Computed values

## HfZr5C6 (C2/m)
DFT-PBEsol results
E_form: -0.95 eV atom⁻¹

## Ga₂Fe₅Mn (I4/mmm, no. 139)
r2SCAN-L results
remark: doubtful: it includes the strain energy of another functional's geometry
E_form: -0.03 eV atom⁻¹